Calculated properties

compound; space group; case; method; valence band maximum below the vacuum level [eV]; measured
InGaAl2P4; Cm; (010) surface, 9.8 Å film; DFT (PBEsol); 5.5; -
(11-20) Sn4C3Ge surface; R3m; d_slab = 3.8 Å; PBE+D3(BJ); 5.0; -
(10-10) wurtzite cadmium selenide surface; P63mc; d_slab = 11.4 Å; PBE+D3(BJ); 5.7; CdSe (P63mc): ionisation energy = 6.65 eV
3R-MoSe2; R3m; sheet, 2 layers; optB88-vdW; 5.2; -